Computed values

Zn2Sn3O8 (No. 12), 4.5 GPa
functional: PBE+D3(BJ)
remark: doubtful
hole effective mass (harmonic mean over directions): 7.035 m_e

Ga3AlN4 (P3m1), -0.8% uniaxial strain along [0001]
functional: PBEsol
hole effective mass (harmonic mean over directions): 0.494 m_e
strain energy E_s: 0.800 meV atom⁻¹
uniaxial stress (tension positive): -2.761 GPa